compound	symmetry	case	method	remark	result
wurtzite gallium(III) nitride	#186	N-on-Ga antisite (N_Ga), net spin 0 μB at charge 0 and 1 μB at charge -1, in a metastable form at charge 0	DFT-HSE06	-	mass-weighted atomic displacement between the relaxed 0 and -1 charge states 2.90 amu^½ Å; maximum ionic displacement between the 0 and -1 charge states 0.45 angstrom
zinc-blende Si₀.₅Ge₀.₅	-	Nb-on-Si substitution (Nb_Si), an ordered alloy, net spin 0 μB at charge +1 and 1 μB at charge 0	DD-r2SCAN	-	mass-weighted atomic displacement between the relaxed +1 and 0 charge states 10.71 amu^½ Å; maximum ionic displacement between the +1 and 0 charge states 0.86 angstrom
Si dangling bond back-bonded to three O atoms near the interface of SiO₂ on Si₀.₅Ge₀.₅(001) strained to Si	-	3.2 Å into the amorphous SiO2 from interface 2	DFT-HSE06	one site in one model; one charge is only metastable; this method missed its lab check	ΔQ between the relaxed geometries of charge states +1 and 0 3.1 amu^½ Å
4H-SiC	P63mc	interstitial H next to interstitial N, net spin 1 μB at charge +1 and 0 μB at charge 0	DFT-r2SCAN	-	mass-weighted atomic displacement between the relaxed +1 and 0 charge states 0.66 amu^½ Å; maximum ionic displacement between the +1 and 0 charge states 0.05 angstrom
α-Al2O3	R-3c	Os on Al's site, net spin 1 μB at charge -2 and 0 μB at charge -3	DFT-r2SCAN	one charge is never the lowest (negative U)	mass-weighted atomic displacement between the relaxed -2 and -3 charge states 6.89 amu^½ Å; maximum ionic displacement between the -2 and -3 charge states 0.76 angstrom
singly coordinated O bonded to one Hf near the a-HfO₂/monolayer WS₂ interface	-	2.0 Å into the amorphous HfO2 from interface 1	HSE06+D3(BJ)	one site in one model; this method missed its lab check; includes rebonding	ΔQ between the relaxed geometries of charge states +1 and -1 13.2 amu^½ Å
zinc-blende gallium(III) arsenide	-	Mn-on-Ga substitution (Mn_Ga), net spin 4 μB at charge 0 and 5 μB at charge -1	DFT-HSE06	depends on the cell's size	mass-weighted atomic displacement between the relaxed 0 and -1 charge states 1.06 amu^½ Å; maximum ionic displacement between the 0 and -1 charge states 0.04 angstrom
beta-gallium(III) oxide	-	W-on-Ga substitution (W_Ga), on the Ga site with 6 O neighbours at a mean 2.00 Å, net spin 0 μB at charge +3 and 1 μB at charge +2	DD-r2SCAN	-	mass-weighted atomic displacement between the relaxed +3 and +2 charge states 2.29 amu^½ Å; maximum ionic displacement between the +3 and +2 charge states 0.13 angstrom
beta-silicon nitride	-	Fe interstitial (Feᵢ), net spin 3 μB at charge -1 and 2 μB at charge -2, in a metastable form at charge -1	DD-r2SCAN	-	mass-weighted atomic displacement between the relaxed -1 and -2 charge states 3.00 amu^½ Å; maximum ionic displacement between the -1 and -2 charge states 0.33 angstrom
baddeleyite-type hafnia	-	pair made of a F-on-O substitution and a H interstitial (F_O–Hᵢ), on the O site with 4 Hf neighbours at a mean 2.20 Å, net spin 1 μB at charge -1 and 0 μB at charge -2, in a metastable form at charge -1	DFT-r2SCAN	it has rearranged away from the named sites; one charge is never the lowest (negative U)	mass-weighted atomic displacement between the relaxed -1 and -2 charge states 2.68 amu^½ Å; maximum ionic displacement between the -1 and -2 charge states 0.20 angstrom
alpha-quartz silicon dioxide	#154	K interstitial (Kᵢ), net spin 1 μB at charge 0 and 0 μB at charge -1, in a metastable form at charge 0	DFT-HSE06	one charge is never the lowest (negative U)	mass-weighted atomic displacement between the relaxed 0 and -1 charge states 6.20 amu^½ Å; maximum ionic displacement between the 0 and -1 charge states 0.44 angstrom
wurtzite AlN	P63mc	vacancy of N, net spin 0 μB at charge -1 and 1 μB at charge -2	DFT-HSE06	the spin is unsure	mass-weighted atomic displacement between the relaxed -1 and -2 charge states 2.93 amu^½ Å; maximum ionic displacement between the -1 and -2 charge states 0.29 angstrom